{"formula": "rutile (TiO2)", "case": "Os_Ti center, charge +1, spin 3/2, about D2h symmetry, nucleus: O with 3 Ti at 1.95 to 1.96 Å, 4.08 Å from the atom with the most spin, mean of 8 alike", "xc": "PBEsol on HSE06 geometries", "¹⁷O isotropic hyperfine coupling constant [MHz]": -0.14, "anisotropic part b of the ¹⁷O hyperfine interaction (A∥ = a_iso + 2b) [MHz]": -0.26, "¹⁷O NQCC [MHz]": 0.97, "net spin within the atom's Voronoi cell [electrons]": 0.004}
{"formula": "β-Si3N4", "sg": "P63/m", "case": "B on Si's site next to Ge on Si's site, charge 0, spin 1/2, about Cs symmetry", "xc": "DD-PBE0 on HSE06 geometries", "spin population summed over all B atoms [electrons]": -0.01, "spin population summed over all Ge atoms [electrons]": -0.01, "spin population summed over all N atoms [electrons]": 1.02, "spin population summed over all Si atoms [electrons]": 0.00}
{"formula": "gaseous Si(OH)2(OMe)", "case": "name: dihydroxo(methoxo)silicon", "xc": "G0W0@ωB97X-D3(BJ)//ωB97X-D3(BJ)", "remark": "not checked against measurements", "binding energy of occupied level 1, counted from the highest, with levels of like energy grouped [eV]": 8.2, "binding energy of occupied level 2, counted from the highest, with levels of like energy grouped [eV]": 11.3, "binding energy of occupied level 3, counted from the highest, with levels of like energy grouped [eV]": 11.5, "binding energy of occupied level 4, counted from the highest, with levels of like energy grouped [eV]": 12.1, "binding energy of occupied level 5, counted from the highest, with levels of like energy grouped [eV]": 12.5, "binding energy of occupied level 6, counted from the highest, with levels of like energy grouped [eV]": 12.8}
{"formula": "IrAl", "sg": "Pm-3m", "case": "Bi migration by the vacancy mechanism, on Al's site, paired with a vacancy of Al", "xc": "r²SCAN", "remark": "not checked against measurements; the ideal crystal is unstable in this method; an upper bound; activation energies built on it missed their lab check", "migration barrier in all three dimensions [eV]": 2.13, "E_saddle,max (solute hops) − E_min (solute–vacancy pair) [eV]": 1.25}